DFT results

crystal & system & theory & remark & result \\
\hline
bare TiN(100) & reaction ZrCp(NMe2)3 → Zr(NMe2)3* + C5H5* (ZrCp(NMe2)3 = (cyclopentadienyl)tris(dimethylamido)zirconium), 1.16 nm² cell, gas at 10 Pa & transition-state theory on rev-vdW-DF2//r2SCAN+rVV10 & this method missed its lab check on sticking probabilities; crowded by its periodic images; from a constrained structure, not a true saddle; with estimated vibrations & log10(k/s⁻¹) from the adsorbed state at 250 °C 2.0 \\
amorphous Al2O3 surface with an OH density of 7.2 nm⁻² & reaction O-H* + Ru(EtCp)(dmpd) → O-Ru(dmpd)* + EtCpH (Ru(EtCp)(dmpd) = (2,4-dimethylpentadienyl)(ethylcyclopentadienyl)ruthenium), 1.11 nm² cell, gas at 10 Pa & transition-state theory on rev-vdW-DF2//r2SCAN+rVV10 & this method missed its lab check on sticking probabilities; crowded by its periodic images; one patch of a glass that a learned potential made; the slab has a lower form & log10(k/s⁻¹) from the adsorbed state at 250 °C -2.5 \\
(0001)-oriented hexagonal La2O3 with a hydroxyl-terminated surface carrying 10.0 OH sites per nm² & reaction O-H* + Ru(dmbd)(CO)3 → O-Ru(CO)3(dmbd·H)* (Ru(dmbd)(CO)3 = tricarbonyl(2,3-dimethylbutadiene)ruthenium), 1.20 nm² cell, gas at 10 Pa & transition-state theory on HSE06-D3(BJ)//r2SCAN+rVV10 & r2SCAN+rVV10 missed its lab check on sticking probabilities; a lower path may exist; other bonds change too; the slab has a lower form; the surface has many forms, and lower ones may exist; with estimated vibrations & log10(k/s⁻¹) from the adsorbed state at 250 °C -5.0 \\
a-Si3N4 with 4.3 F/nm² and 4.3 NH/nm² & reaction N-H* + Ru(dmbd)(CO)3 → N-Ru(CO)3(dmbd·H)* (Ru(dmbd)(CO)3 = tricarbonyl(2,3-dimethylbutadiene)ruthenium), 1.16 nm² cell, gas at 10 Pa & transition-state theory on optB88-vdW//r2SCAN+rVV10 & r2SCAN+rVV10 missed its lab check on sticking probabilities; its edge-sharing tetrahedra may be unusually reactive; one patch of a glass that a learned potential made; the slab has a lower form; with estimated vibrations & log10(k/s⁻¹) from the adsorbed state at 250 °C -5.7 \\
amorphous HfO2 surface with an OH density of 6.7 nm⁻² & reaction HfCl4 → HfCl3* + Cl* at a full inhibitor layer of imidazole (bound by imidazole + OH* → C3H3N2* + H2O; 3.3 per nm²), 1.19 nm² cell, gas at 10 Pa & transition-state theory on HSE06-D3(BJ)//r2SCAN+rVV10 & not checked against measurements; from a constrained structure, not a true saddle; one patch of a glass that a learned potential made; with estimated vibrations & log10(k/s⁻¹) from the adsorbed state at 250 °C 4.1 \\
Pt (111), bare & reaction Ru(EtCp)(NC4H4) → Ru(NC4H4)* + EtCp* (Ru(EtCp)(NC4H4) = (ethylcyclopentadienyl)(pyrrolyl)ruthenium), 1.07 nm² cell, gas at 10 Pa & transition-state theory on optB88-vdW//r2SCAN+rVV10 & r2SCAN+rVV10 missed its lab check on sticking probabilities; a lower, reacted state exists; crowded by its periodic images; its electronic state is in doubt; with estimated vibrations & log10(k/s⁻¹) from the adsorbed state at 250 °C 4.7 \\
Cu (111), bare & reaction [C6H6N]* + Si2Cl6 → Cl* + [C6H6N]Si(SiCl3)Cl2 at a full inhibitor layer of aniline (bound by aniline → C6H6N* + ½ H2; 5.4 per nm²), less one molecule per cell,, 1.48 nm² cell, gas at 10 Pa & transition-state theory on optB88-vdW//r2SCAN+rVV10 & not checked against measurements; a higher saddle may lie on the way; a lower path may exist; from a constrained structure, not a true saddle; the top may be a constrained point on the way into the layer; with estimated vibrations & log10(k/s⁻¹) from the adsorbed state at 400 °C -6.5 \\
wurtzite CoO(0001) with 5.7 bridging OH per nm² (a model of cobalt's native oxide), carrying the product of MoO2Cl2 → MoO2Cl* + Cl* & reaction MoO2Cl* + H2 → MoHOCl(OH)*, 1.40 nm² cell, gas at 10 Pa & transition-state theory on optB88-vdW//r2SCAN+rVV10 & not checked against measurements; other bonds change too; this method nearly closes the oxide's gap; with estimated vibrations & log10(k/s⁻¹) from the adsorbed state at 250 °C -4.2 \\
hydroxylated monoclinic ZrO2(-111) facet bearing 4.5 bridging OH groups per square nanometer & reaction Ru(tmm)(CO)3 → Ru(tmm)(CO)2* + CO (Ru(tmm)(CO)3 = tricarbonyl(trimethylenemethane)ruthenium) at a full inhibitor layer of ethanol (bound by EtOH + OH* → C2H5O* + H2O; 4.5 per nm²), 1.33 nm² cell, gas at 10 Pa & transition-state theory on optB88-vdW//r2SCAN+rVV10 & not checked against measurements; a higher saddle may lie on the way; from a constrained structure, not a true saddle; the constraint may raise the top; with estimated vibrations & log10(k/s⁻¹) from the adsorbed state at 250 °C -20.3 \\
Si(100)-(2×1), with one H on each dimer atom, carrying the product of Ru(dmbd)(CO)3 → Ru(dmbd)(CO)2* + CO & reaction Ru(dmbd)(CO)2* + H2 → Ru(dmbd)(CO)(H2)* + CO, 1.18 nm² cell, gas at 10 Pa & transition-state theory on optB88-vdW//r2SCAN+rVV10 & not checked against measurements; other bonds change too & log10(k/s⁻¹) from the adsorbed state at 250 °C -5.6 \\
amorphous Si2N2O surface terminated with 1.7 NH2, 3.4 OH and 3.4 NH groups per nm² & reaction N-H* + Mo(PhEt)2 → N-Mo(PhEt)(PhEt·H)* (Mo(PhEt)2 = bis(ethylbenzene)molybdenum), 1.18 nm² cell, gas at 10 Pa & transition-state theory on HSE06-D3(BJ)//r2SCAN+rVV10 & r2SCAN+rVV10 missed its lab check on sticking probabilities; a lower path may exist; crowded by its periodic images; its edge-sharing tetrahedra may be unusually reactive; one patch of a glass that a learned potential made; the slab has a lower form; with estimated vibrations & log10(k/s⁻¹) from the adsorbed state at 250 °C -11.5 \\
amorphous SiO2 surface with an OH density of 4.1 nm⁻² & reaction O-H* + Ru(tmm)(CO)3 → O-Ru(CO)3(tmm·H)* (Ru(tmm)(CO)3 = tricarbonyl(trimethylenemethane)ruthenium) at a full inhibitor layer of octylphosphonic acid (bound by OctPO3H2 + OH* → PC8H18O3* + H2O; 4.1 per nm²), less one molecule per cell,, 1.45 nm² cell, gas at 10 Pa & transition-state theory on optB88-vdW//r2SCAN+rVV10 & not checked against measurements; an unconfirmed saddle; one patch of a glass that a learned potential made; the reference layer relaxed to a lower form; the slab has a lower form; with estimated vibrations & log10(k/s⁻¹) from the adsorbed state at 250 °C -7.2 \\
bare W(110) & reaction [C6H6N]* + HfCl4 → Cl* + [C6H6N]HfCl3* at a full inhibitor layer of aniline (bound by aniline → C6H6N* + ½ H2; 2.7 per nm²), 1.48 nm² cell, gas at 10 Pa & transition-state theory on rev-vdW-DF2//r2SCAN+rVV10 & not checked against measurements; from a constrained structure, not a true saddle; with estimated vibrations & log10(k/s⁻¹) from the adsorbed state at 250 °C 12.2; log10 of the back-reaction rate constant in s⁻¹ at 250 °C 8.3; log10(forward TOF / s⁻¹) at 250 °C, without the back reaction 2.9 \\
bare Mo(110) & reaction [C4H9S]* + Ta(NtBu)(NMe2)3 → NMe2* + [C4H9S]Ta(NtBu)(NMe2)2 (Ta(NtBu)(NMe2)3 = (tert-butylimido)tris(dimethylamido)tantalum) at a full inhibitor layer of butanethiol (bound by BuSH → C4H9S* + ½ H2; 5.9 per nm²), 1.54 nm² cell, gas at 10 Pa & transition-state theory on optB88-vdW//r2SCAN+rVV10 & not checked against measurements; a surface atom is drawn up, over an unknown barrier; an inhibitor lifts off the surface, over an unknown barrier; from a constrained structure, not a true saddle; with estimated vibrations & log10(k/s⁻¹) from the adsorbed state at 250 °C -71.6 \\
H-terminated Si0.5Ge0.5(100)-(2×1) (one H per dimer atom) & reaction RuCp2 → Ru(C5H5)* + C5H5* (RuCp2 = bis(cyclopentadienyl)ruthenium), 1.22 nm² cell, gas at 10 Pa & transition-state theory on rev-vdW-DF2//r2SCAN+rVV10 & this method missed its lab check on sticking probabilities; a lower path may exist; one random arrangement of the alloy; other bonds change too; the saddle covers only part of the step; with estimated vibrations & log10(k/s⁻¹) from the adsorbed state at 250 °C -14.4 \\
Ru (0001), bare & reaction Co(CO)3(NO) → Co(CO)3(NO)* (between the inhibitors) at a full inhibitor layer of (dimethylamino)trimethylsilane (bound by SiMe3(NMe2) → SiC5H14N* + ½ H2; 1.9 per nm²), 1.57 nm² cell, gas at 10 Pa & transition-state theory on optB88-vdW//r2SCAN+rVV10 & not checked against measurements; from a constrained structure, not a true saddle; the inhibitors move aside, over an unknown barrier; the top may be a constrained point on the way into the layer; with estimated vibrations & log10(k/s⁻¹) from the adsorbed state at 250 °C 5.2 \\